DFT results

1. Heusler TiRu2Al: OFR2 mean atomic volume 14 Å³ per atom
2. monoclinic Tl2PbI4 [C2/m]: PBEsol mean atomic volume 41 Å³ per atom
3. monoclinic CdHg3Se3Te [Cm]: r2SCAN mean atomic volume 31 Å³ per atom
4. cubic CsNa2As [Fm-3m]: PET-OMat-S (machine-learned potential) mean atomic volume 30 Å³ per atom